{"compound": "amorphous InGaZnO4 of low density (5.53 g/cm³)", "system": "Ga atom (bonded to 4 O at 1.78 to 1.92 Å), defect-free, quenched sample 4", "method": "DFT-r2SCAN", "remark": "such values missed their lab check; a learned potential made the glass", "nuclear quadrupole coupling constant C_Q of ⁷¹Ga [MHz]": -26.6, "quadrupolar asymmetry parameter η_Q": 0.85}
{"compound": "bare W(110)", "system": "S atom (bonded to H and C, and to 2 W of the surface) of intact adsorbed MeSH, coverage 0.88 per nm²", "method": "PBEsol ΔSCF on r²SCAN+rVV10 geometries", "remark": "its lab check passed, but had no case like this; at best metastable, as a reacted form is lower", "S 2p3/2 BE (vs. E_F, one-point calibration to experiment) [eV]": 164.19}
{"compound": "amorphous SiO2 with 4.1 OH per nm²", "system": "reaction OH* + MeSH → SMe* + H2O (MeSH = methanethiol), 1.45 nm² cell", "method": "HSE06-D3(BJ)//r²SCAN+rVV10", "remark": "r2SCAN+rVV10 missed its lab check on barriers; one patch of a glass that a learned potential made; the adsorbed and transition states count from slightly different forms of the surface; the reference surface relaxed to a lower form; the slab has a lower form", "reaction barrier from the adsorbed state [eV]": 1.87}
{"compound": "monoclinic (P21/c) ZrO2 with In on 6.25% of the cation sites and Ta on 6.25% of the cation sites", "system": "stress-free, one quasi-random Zr28In2Ta2O64 cell", "method": "DFT-PBEsol", "mean static k value at fixed strain": 21.0, "lowest principal static dielectric constant at constant strain": 17.1, "middle principal static relative permittivity at fixed strain": 22.0, "highest principal static relative permittivity at constant strain": 23.9}
{"compound": "otherwise clean Si(001)-2×1", "system": "reaction Cl* + H* → HCl(g) (recombinative desorption) at the two atoms of one dimer (Si-Cl and Si-H), 2.36 nm² cell", "method": "r²SCAN+rVV10", "zero-point energy correction to the reaction energy to the separated products [eV]": -0.08}
{"compound": "bare Ir(111)", "system": "C atom (bonded to O and Mo; one of 3 alike) of intact adsorbed Mo(CO)6, coverage 0.98 per nm²", "method": "r²SCAN ΔSCF on r²SCAN+rVV10 geometries", "remark": "its lab check passed, but had no case like this; at best metastable, as a reacted form is lower", "C 1s BE (vs. E_F, one-point calibration to experiment) [eV]": 285.64}
{"compound": "the reaction MoO2F2* + H* → MoO2F* + HF* on Mo(110)", "method": "harmonic transition-state theory on rev-vdW-DF2", "remark": "this method missed its lab check on barriers; only an estimate, as no saddle converged", "log10 of the forward reaction rate per site in s⁻¹ at unit coverages and 200 °C": -5.1, "log10 of the forward reaction rate per site in s⁻¹ at unit coverages and 300 °C": -1.6, "log10 of the forward reaction rate per site in s⁻¹ at unit coverages and 400 °C": 0.9, "base-10 logarithm of the per-site reverse rate constant in s⁻¹ at 300 °C and unit coverages": 9.1}
{"compound": "gas-phase ion-pair formation e⁻ + WOF4(OMe2) → WF4(OMe2)⁺ + O⁻ + e⁻", "method": "r²SCAN-D4//ωB97X-D3(BJ)", "remark": "not checked against measurements", "0 K thermochemical threshold energy [eV]": 13.23}
{"compound": "Ru(0001)-p(2×2)-O (θ = 1/4, hcp sites)", "system": "surface Ru atom (bonded to 9 Ru, and to Cl of the adsorbate; 1.2 Å below the adsorbate-free surface's top heavy atom) beside reacted Cl2 (split into 2 × Cl (on Ru)), adsorption density 0.99 nm⁻²", "method": "PBEsol ΔSCF on r²SCAN+rVV10 geometries", "remark": "other products may be lower", "Ru 3d5/2 BE (vs. E_F, one-point calibration to experiment) [eV]": 279.61, "ΔBE(Ru 3d5/2) vs. the substrate peak [eV]": -0.39}
{"compound": "La/Ta co-substituted Pca2₁ ZrO₂ (La on 12.5% of cation sites, Ta on 12.5% of cation sites)", "system": "stress-free, one Zr₂₄La₄Ta₄O₆₄ SQS, homogeneous ferroelectric reversal along the tetragonal-mediated path", "method": "HSE06 on r²SCAN+rVV10 geometries", "remark": "not checked against measurements; the polar phase is strongly distorted", "energy barrier to polarisation reversal, ΔE_b [meV per formula unit]": 25.9}
{"compound": "a Se vacancy with added N near the interface of amorphous HfO2 on monolayer WSe2", "system": "1.6 Å into the monolayer WSe2 from interface 1", "method": "HISS", "remark": "one site in one model; the same calculation in HSE06 missed its lab check", "thermodynamic charge transition level ε(0/-1) relative to the valence band maximum of monolayer WSe₂ [eV]": 0.28}
{"compound": "gaseous N(CH3)3", "method": "ωB97X-D3(BJ)", "net dipole moment [D]": 0.68}